Calculated properties

Compound & System & Method & Remark & Film-center-to-bulk ratio of out-of-plane polarization [%] \\
\hline
ferroelectric o-phase (Pca21) ZrO2 (001) layer between two grounded W (110) contacts & 8 cation planes thick, bcc W strained to fit the film, abrupt single-domain model, polarization counted from cubic fluorite, with 1/2 O removed for each outermost cation at its top interface, polarized toward the top interface & r2SCAN+rVV10 & not checked against measurements & 95 \\